Calculations on the (100) surface of K2PdTe2 [Immm] (10.0 Å film) with PBEsol (remark: doubtful) yield an E_vac − EF of 3.5 eV.
Calculations on the rhombohedral SrPdGa2(11-20) surface [R-3m, No. 166] (8.6 Å film) with LDA yield an E_vac − EF of 3.3 eV.
Calculations on the rhombohedral MoPd4(10-11) surface [R-3m, No. 166] (7.1 Å film) with HSE03 yield an E_vac − EF of 4.8 eV.
With PBEsol, we obtain for the orthorhombic TaWN2(110) surface [Cmc21, No. 36] (8.1 Å film) an E_vac − EF of 3.9 eV.